TM predicts that C2Hf4N3Zr(100) surface (No. 12) (9.3 Å film) has a work function of 3.86 eV.
optB88-vdW gives Al4Ir2Mn(0001) surface (No. 166) (6.7 Å film) a work function of 4.00 eV.
r2SCAN predicts that the (110) surface of W2Cr (I4/mmm) (10.8 Å film) has a work function of 4.84 eV.
PBEsol predicts that the (010) surface of Rh6Zn5B (Immm) (8.9 Å film) has a work function of 4.49 eV.
HSE06 gives the (001) surface of Ti3Rh (Cmcm) (13.1 Å film) a work function of 4.28 eV.
HSE06 gives the (010) surface of CoNiCu4 (Cm) (6.1 Å film) (remark: doubtful) a work function of 4.23 eV.
PBEsol gives Co5MnTi4(110) surface (No. 123) (8.3 Å film) a work function of 4.32 eV.
vdW-DF2 predicts that Ir4Ni5(110) surface (No. 139) (22.0 Å film) has a work function of 5.10 eV.
PBEsol predicts that AgCu9(101) surface (No. 123) (7.7 Å film) has a work function of 4.57 eV.
PBEsol gives the (10-10) surface of C14 TiCr2 (P63/mmc) (8.4 Å film) a work function of 4.10 eV.
TM predicts that CaCuP2(001) surface (No. 63) (12.8 Å film) (remark: doubtful: the cells may differ in a second way, such as a distortion that only some of them made, so their differences needn't come from the stated change) has a work function of 3.89 eV.
r2SCAN gives PtRu4Sc5(101) surface (No. 123) (9.4 Å film) a work function of 3.41 eV.
SG4 predicts that the (001) surface of Ta2WMo8 (C2/m) (20.5 Å film) has a work function of 3.69 eV.
PBEsol predicts that a free-standing 2D crystal of PdSe6WZr (remark: doubtful) has a work function of 5.33 eV.
LDA gives La3PSe2(001) surface (No. 71) (19.2 Å film) a work function of 2.83 eV.
HLE17 gives neutral V(Al) in a sheet of AlClO (24-atom cell) (remark: doubtful) a work function of 9.44 eV.
PBEsol gives Cu5Pt4(100) surface (No. 139) (11.8 Å film) a work function of 4.88 eV.
HSE06 gives RuSc2Zn2(101) surface (No. 139) (9.4 Å film) a work function of 3.27 eV.
r2SCAN+SOC gives La2ScY(11-20) surface (No. 160) (5.3 Å film) a work function of 2.86 eV.
r2SCAN predicts that La3NiPt2Sn3(10-10) surface (No. 189) (6.6 Å film) has a work function of 2.66 eV.
HSE06 gives CuNi4Pt5(110) surface (No. 123) (5.7 Å film) a work function of 4.82 eV.
r2SCAN gives the (001) surface of Zr2Ta3C5 (I4/mmm) (11.3 Å film) (remark: doubtful) a work function of 2.89 eV.
r2SCAN+SOC predicts that Pd3Ta(100) surface (No. 11) (9.5 Å film) has a work function of 4.79 eV.
HISS gives InSSc2(11-20) surface (No. 166) (3.5 Å film) a work function of 3.46 eV.
vdW-DF3-opt1 gives the (110) surface of Cs3Te2Se2 (P-1) (13.1 Å film) a work function of 3.72 eV.
LDA predicts that the (100) surface of BaNiGe (Pnma) (11.7 Å film) has a work function of 2.92 eV.
optB88-vdW gives a slab cut parallel to the (100) plane of ordered Hf0.5Zr0.5Zn2 (about 8 Å thick ({11-20} on the underlying hexagonal axes)) a work function of 4.01 eV.
r2SCAN+D3(BJ)-ATM gives AuScSn(10-10) surface (No. 186) (15.7 Å film) a work function of 4.64 eV.
WC predicts that CuGeTi(11-20) surface (No. 186) (6.1 Å film) has a work function of 4.36 eV.
HSE06 gives Ag5Al(10-10) surface (No. 189) (17.1 Å film) a work function of 3.96 eV.
r2SCAN+SOC predicts that Au3BaSi(100) surface (No. 107) (4.7 Å film) has a work function of 3.38 eV.
r2SCAN gives a slab cut parallel to the (100) plane of CaLa2Pd (about 11 Å thick (on the ordered crystal's own axes)) a work function of 2.76 eV.